Simulation summary

r2SCAN+rVV10 predicts that a Sn atom (in Cl3Sn; bonded to 3 Cl, and to Si of the surface) of reacted SnCl4 (split into Cl3Sn (on Si) and Cl (on Si)) on H-terminated Si(100)-(2×1) (one H per dimer atom) (coverage 0.85 × 10¹⁴ cm⁻²) (remark: other products may be lower) has a smallest bonded Sn–Cl distance of 2.33 Å, a d<sub>max</sub>(Sn–Cl) of 2.34 Å, a distance from adsorbate Sn to the bonded surface Si atom of 2.58 Å and a height h above the top non-H atom of the adsorbate-free slab of 2.4 Å.